[DFT-PBEsol] CoPt3 (I4/mmm): C12 = 231.7 GPa, C13 = 212.6 GPa, C33 = 365.1 GPa, C44 = 129.6 GPa, largest local spin magnetic moment μ_spin = 1.886 Bohr magnetons, MAE (positive for easy axis) = 0.738 meV per atom; vs experimental value: CoPt3 (L1_2 ordered, Pm-3m): ordered moment = 1.64 μB (for Co, bulk, chemically ordered, polarized neutron scattering)